Calculated properties

Crystal  Symmetry  Case  Theory  Remark  Result
NiCu2  Fm-3m  Ge substituting for Cu, 1 in 16  PBE  doubtful: the moment doesn't fit the electron count, so bands are partly filled on this k-mesh  M_tot per cell 1.227 Bohr magnetons; largest atomic spin magnetic moment 0.128 Bohr magnetons
HfSiC₂  P3m1  substitutional N impurity at the C site (N_C) (next to 4 Si), 6.25% N substitution  PBEsol  doubtful  M_tot per cell 0.000 Bohr magnetons; largest atomic spin magnetic moment 0.000 Bohr magnetons
NaFeO₂ (sodium iron oxide)  C2/m  substitutional Co impurity at the Fe site (Co_Fe), 1-in-8 replacement  r²SCAN  doubtful: the run may have ended in a false, metastable or unconverged electronic or spin state  M_tot per cell 1 Bohr magnetons
WMoSSe₃  P3m1  neutral W antisite on the Se site (W_Se) (site 2 of 3), cell size N_atoms = 24  revPBE  -  M_tot per cell 2 Bohr magnetons; largest atomic spin magnetic moment 1.123 Bohr magnetons
fcc Co  -  substitutional Sn (Sn_Co), 1-in-27 replacement  r²SCAN  doubtful  M_tot per cell 47.15 Bohr magnetons
Mo₂S₂TeSe  P3m1  neutral Mo antisite on the Se site (Mo_Se) (site 2 of 2), cell size N_atoms = 36  LDA  -  M_tot per cell 1.952 Bohr magnetons; largest atomic spin magnetic moment 1.407 Bohr magnetons
Mg₂CdZnO₄ (magnesium cadmium zinc oxide)  P1  neutral Zn-site vacancy (V_Zn) (site 1 of 2), cell size N_atoms = 32  LDA  -  M_tot per cell 2 Bohr magnetons; largest atomic spin magnetic moment 0.512 Bohr magnetons
Ga2AlN3  P3m1  neutral Al vacancy (site 1 of 2), 36-atom cell  r²SCAN  -  M_tot per cell 3 Bohr magnetons; largest atomic spin magnetic moment 0.506 Bohr magnetons
ordered In₀.₅Ga₀.₅Se  R3m  substitutional Co impurity at the Ga site (Co_Ga), 1-in-7 replacement  LDA  -  M_tot per cell 2.011 Bohr magnetons; largest atomic spin magnetic moment 1.571 Bohr magnetons
tetragonal GeO₂  -  substitutional As impurity at the O site (As_O), 1-in-16 replacement  PBEsol+D3  -  M_tot per cell 1 Bohr magnetons; largest atomic spin magnetic moment 0.570 Bohr magnetons
InGa2Al3N6  Cm  C substituting for N (next to 1 Al, 1 Ga and 2 In), 1 in 18  PBEsol  doubtful: two programs disagree under PBEsol  M_tot per cell 0.998 Bohr magnetons
ZnTlGaO₄ (zinc thallium gallium oxide)  R3m  substitutional Fe impurity at the Zn site (Fe_Zn), 1-in-4 replacement  PBEsol  doubtful: the moment doesn't fit the electron count, so bands are partly filled on this k-mesh  M_tot per cell 4.723 Bohr magnetons; largest atomic spin magnetic moment 3.803 Bohr magnetons
LiScCoH₅ (lithium scandium cobalt hydride)  P4/nmm  substitutional Hf impurity at the Sc site (Hf_Sc), 1-in-4 replacement  LDA  doubtful  M_tot per cell 0.001 Bohr magnetons; largest atomic spin magnetic moment 0.000 Bohr magnetons
2H-CuInO2  P63/mmc  neutral Cu vacancy, 32-atom cell  PBEsol  doubtful  M_tot per cell 1.001 Bohr magnetons
Ba₂ZrTiO₆ (barium zirconium titanium oxide)  Fm3̄m  neutral Ti-site vacancy (V_Ti), cell size N_atoms = 40  LDA  doubtful  M_tot per cell 0.001 Bohr magnetons; largest atomic spin magnetic moment 0.000 Bohr magnetons
half-Heusler LuNiBi  -  neutral Lu antisite on the Ni site (Lu_Ni), cell size N_atoms = 24  PBEsol  doubtful  M_tot per cell 0.313 Bohr magnetons; largest atomic spin magnetic moment 0.017 Bohr magnetons
ordered AlSe₀.₇₅S₀.₂₅  P3m1  neutral Al-site vacancy (V_Al) (site 2 of 4), cell size N_atoms = 32  r2SCAN+D3(BJ)  doubtful: the moment doesn't fit the electron count, so bands are partly filled on this k-mesh  M_tot per cell 0.556 Bohr magnetons; largest atomic spin magnetic moment 0.033 Bohr magnetons
ordered Mg₀.₅Zn₀.₅Se  P6₃mc  substitutional Sb impurity at the Mg site (Sb_Mg), 12.5% Sb substitution  vdW-DF-C09  doubtful: the moment doesn't fit the electron count, so bands are partly filled on this k-mesh  M_tot per cell 0.889 Bohr magnetons; largest atomic spin magnetic moment 0.492 Bohr magnetons
WCrS₄ (tungsten chromium sulfide)  P6̄m2  neutral S-site vacancy (V_S) (next to 3 Cr), cell size N_atoms = 24  PBE  doubtful: the moment doesn't fit the electron count, so bands are partly filled on this k-mesh  M_tot per cell 7.861 Bohr magnetons; largest atomic spin magnetic moment 2.409 Bohr magnetons
Ruddlesden–Popper Sr₃Ti₂O₇  -  substitutional N impurity at the O site (N_O) (site 3 of 3), 3.57% N substitution  PBE  -  M_tot per cell 1 Bohr magnetons; largest atomic spin magnetic moment 0.538 Bohr magnetons
Pb₂HfTiO₆ (lead hafnium titanium oxide)  P4mm  substitutional In impurity at the Pb site (In_Pb), 1-in-6 replacement  r²SCAN  -  M_tot per cell 1 Bohr magnetons; largest atomic spin magnetic moment 0.170 Bohr magnetons
Mg3CdZn2O6  P3m1  Fe substituting for Zn (site 1 of 2), 1 in 6  LAK  doubtful: the moment doesn't fit the electron count, so bands are partly filled on this k-mesh  M_tot per cell 4.335 Bohr magnetons; largest atomic spin magnetic moment 3.854 Bohr magnetons
MgO (magnesium oxide)  Fm3̄m  substitutional Fe impurity at the Mg site (Fe_Mg), 1-in-27 replacement  r²SCAN  -  M_tot per cell 3.999 Bohr magnetons; largest atomic spin magnetic moment 3.609 Bohr magnetons
GeSi2N4  P21/m  neutral Ge vacancy, 28-atom cell  PBE  -  M_tot per cell 3.942 Bohr magnetons; largest atomic spin magnetic moment 0.679 Bohr magnetons
Al₅GaAs₂Sb₄  C2  neutral Sb-site vacancy (V_Sb) (next to 3 Al and 1 Ga), cell size N_atoms = 36  r2SCAN0  doubtful  M_tot per cell 1 Bohr magnetons
YInO3  R32  neutral In vacancy, 30-atom cell  PBEsol  -  M_tot per cell 2.999 Bohr magnetons; largest atomic spin magnetic moment 0.455 Bohr magnetons
CsKH₂F₄  I422  neutral Cs-site vacancy (V_Cs), biaxially strained by -1.5% in the (001) plane, cell of 32 atoms  PBEsol  -  M_tot per cell 1 Bohr magnetons; largest atomic spin magnetic moment 0.080 Bohr magnetons
Ti₃NiO₆ (titanium nickel oxide)  R3  substitutional Mg impurity at the Ti site (Mg_Ti) (site 3 of 3), 1-in-12 replacement  LDA  -  M_tot per cell 2 Bohr magnetons; largest atomic spin magnetic moment 0.928 Bohr magnetons
ordered Hf₀.₂₅Ti₀.₇₅O₂  P4̄m2  neutral O-site vacancy (V_O) (site 3 of 4), cell size N_atoms = 48  PBEsol  doubtful: the moment doesn't fit the electron count, so bands are partly filled on this k-mesh  M_tot per cell 1.333 Bohr magnetons; largest atomic spin magnetic moment 0.141 Bohr magnetons
In3Ga4As3Sb4  Cm  neutral In-on-As antisite (next to 4 Ga), 42-atom cell  r²SCAN  doubtful: the moment doesn't fit the electron count, so bands are partly filled on this k-mesh  M_tot per cell 0.941 Bohr magnetons; largest atomic spin magnetic moment 0.087 Bohr magnetons
Cu₂O (copper oxide)  Pn3̄m  neutral interstitial O (Oᵢ), cell size N_atoms = 24  PBEsol  doubtful: the moment doesn't fit the electron count, so bands are partly filled on this k-mesh  M_tot per cell 1.63 Bohr magnetons; largest atomic spin magnetic moment 0.319 Bohr magnetons
CsKAs2F12  P-1  Si substituting for As, 16.7% Si  PBEsol  -  M_tot per cell 1 Bohr magnetons; largest atomic spin magnetic moment 0.156 Bohr magnetons